Calculated properties

Task: estimate the DFT-HSE06 result for H_i near the a-Y2O3/a-SiO2 interface (d = 3.7 Å from interface 1 into a-Y2O3, bonding: 1 O (q = +1), 3 Y (q = -1)) (remark: one site in one model; a metastable level; includes a wider rearrangement of the stack; the H stays a proton, with its electrons on the stack's own atoms; its depth differs with its charge; this method missed its lab check; includes rebonding).
Answer: Franck–Condon (vertical) transition level from charge 0 to -1, above E_v of a-Y2O3 5.09 eV, reorganization energy in the final charge state, q = 0 → -1 3.52 eV and ΔQ (0/-1) 17.0 amu^½ Å